According to DFT-HSE06, RbSbF6 (Fm-3m) (remark: doubtful: two programs disagree under PBEsol) has an avg. NN distance at the Rb site (6 neighbors) of 2.814 Å.

According to DFT-HSE06, RbNaTeBr4Cl2 (C2) has an avg. NN distance at the Rb site (6 neighbors) of 3.468 Å.